Computed values

DFT-r2SCAN gives Fe2O35Sr15Ti8 (C2/c) (remark: the magnetic order is undecided) a net magnetization of 0.13 μ_B/atom. DFT-r2SCAN gives As5Au2Cs2Gd5 (I4/mmm) (remark: the magnetic order is undecided) a net magnetization of 0.00 μ_B/atom. DFT-HSE06 gives CuFeMo2O8 (C2/c) a net magnetization of 0.00 μ_B/atom. DFT-r2SCAN predicts that LiScTe2 (P-3m1) has a net magnetization of 0.00 μ_B/atom.